Calculated properties

a-SiO<sub>2</sub> slab with 4.1 surface OH per nm², reaction O-H* + MoCl5 → O-MoCl4* + HCl at a full inhibitor layer of methanesulfonic acid (bound by MeSO3H + OH* → CH3SO3* + H2O; 3.4 per nm²), 1.45 nm² surface unit cell, gas-phase pressure of 10 Pa
functional: transition-state theory on optB88-vdW//r2SCAN+rVV10
remark: not checked against measurements; a higher saddle may lie on the way; one patch of a glass that a learned potential made; the slab has a lower form; with estimated vibrations
log10 of the net turnover frequency in s⁻¹ at 250 °C, neglecting competing reactions: -17.5
log10 of the net turnover frequency in s⁻¹ at 400 °C, neglecting competing reactions: -13.7
log10 of the net turnover frequency in s⁻¹ at 550 °C, neglecting competing reactions: -11.3

NH<sub>2</sub>/NH-terminated amorphous Si<sub>3</sub>N<sub>4</sub> (4.3 NH<sub>2</sub>/nm², 4.3 NH/nm²), reaction N-H* + HfCp(NMe2)3 → N-Hf(C5H5)(NMe2)2* + HNMe2 (HfCp(NMe2)3 = (cyclopentadienyl)tris(dimethylamido)hafnium) at a full inhibitor layer of butyltrihydroxysilane (bound by Si(nBu)(OH)3 + NH2* → SiC4H11O3* + NH3; 3.4 per nm²), 1.16 nm² surface unit cell, gas-phase pressure of 10 Pa
functional: transition-state theory on optB88-vdW//r2SCAN+rVV10
remark: not checked against measurements; from a constrained structure, not a true saddle; its edge-sharing tetrahedra may be unusually reactive; one patch of a glass that a learned potential made; the final products' energy is unknown; the slab has a lower form; with estimated vibrations
log10 of the net turnover frequency in s⁻¹ at 150 °C, neglecting competing reactions: -76.7
log10 of the net turnover frequency in s⁻¹ at 250 °C, neglecting competing reactions: -62.9
log10 of the net turnover frequency in s⁻¹ at 350 °C, neglecting competing reactions: -53.4